Calculated properties

crystal; system; theory; remark; result
uncovered (0001) face of ruthenium; "C atom (in CH3; bonded to 3 H, and to 3 Ru of the surface) of the adsorbed product of the step SiMe3* → SiMe2* + Me* (earlier: SiMe3(NMe2) dissociates at its bond to NMe2), adsorbate coverage of 0.99 per nm²"; r²SCAN+rVV10; the product may have lower forms; "shortest bond length C-H 1.11 Å; longest bond length C-H 1.12 Å; shortest bond length C-Ru (to the surface) 2.26 Å; longest bond length C-Ru (to the surface) 2.33 Å; height above the adsorbate-free surface's top heavy atom 1.7 Å"
uncovered (110) face of molybdenum; "C atom (in C5H13O2Si; bonded to 2 H, C and Si) of reacted Si(nPr)(OMe)3 (split into C5H13O2Si (on Mo) and CH3O (on Mo)), adsorbate coverage of 0.65 per nm²"; r²SCAN+rVV10; other products may be lower; "shortest bond length C-H 1.10 Å; longest bond length C-H 1.14 Å; bond length C-C 1.53 Å; bond length C-Si 1.91 Å; height above the adsorbate-free surface's top heavy atom 2.7 Å"
uncovered (111) face of rhodium; "C atom (bonded to 3 H and N; one of 6 alike) of intact adsorbed SiH(NMe2)3, adsorbate coverage of 1.01 per nm²"; r²SCAN+rVV10; "partly dissociated, with a bond stretched by over 18%; at best metastable, as a reacted form is lower"; "shortest bond length C-H 1.09 Å; longest bond length C-H 1.10 Å; bond length C-N 1.47 Å; height above the adsorbate-free surface's top heavy atom 2.8 Å"
α-cristobalite SiO2(101) with 4.9 single silanols per nm²; "C atom (in C6H19HfN4; bonded to 3 H and N; one of 2 alike) of the adsorbed product of the step O-Hf(NEtMe)3* + N2H4 → O-Hf(NEtMe)2(NHNH2)* + HNEtMe (earlier: Hf(NEtMe)4 binds at O-H and loses NEtMe as HNEtMe), coverage 0.61 per nm²"; r²SCAN+rVV10; the product may have lower forms; "shortest bond length C-H 1.09 Å; longest bond length C-H 1.10 Å; bond length C-N 1.45 Å; height above the adsorbate-free surface's top heavy atom 4.0 Å"
hydroxylated monoclinic HfO₂(-111) surface (2.3 terminal OH/nm², 2.3 bridging OH/nm²); "C atom (bonded to 3 H and Al; C-Al 1.95 Å) of intact adsorbed AlMe2Cl, adsorbate coverage of 0.76 per nm²"; r²SCAN+rVV10; -; "shortest bond length C-H 1.09 Å; longest bond length C-H 1.10 Å; height above the adsorbate-free surface's top heavy atom 3.0 Å"
hydroxylated α-Al₂O₃(0001) surface with 15.3 bridging OH groups per nm²; "C atom (in C3H9Al, which has no bond to the surface; bonded to 3 H and Al; one of 3 alike) of the adsorbed product of the step O-SiMe3* + Al2Me6 → O-Al2Me5* + SiMe4 (earlier: SiMe3(NMe2) binds at O-H and loses NMe2 as HNMe2), adsorbate coverage of 0.73 per nm²"; r²SCAN+rVV10; the product may have lower forms; "shortest bond length C-H 1.09 Å; longest bond length C-H 1.10 Å; bond length C-Al 1.97 Å; height above the adsorbate-free surface's top heavy atom 3.1 Å"
bare Si(100) p(2×2) surface with tilted dimers; "C atom (bonded to 3 H and C; C-C 1.51 Å) of intact adsorbed AlEt3, adsorbate coverage of 0.85 per nm²"; r²SCAN+rVV10; at best metastable, as a reacted form is lower; "shortest bond length C-H 1.09 Å; longest bond length C-H 1.14 Å; height above the adsorbate-free surface's top heavy atom 2.3 Å"
bare Co(0001); "C atom (in C8H10O2Ru; bonded to 3 H and C; one of 2 alike) of the adsorbed product of the step Ru(dmbd)(CO)3 → Ru(dmbd)(CO)2* + CO* (dmbd = 2,3-dimethylbutadiene), coverage 1.19 per nm²"; r²SCAN+rVV10; the product may have lower forms; "shortest bond length C-H 1.09 Å; longest bond length C-H 1.10 Å; bond length C-C 1.50 Å; height above the adsorbate-free surface's top heavy atom 3.6 Å"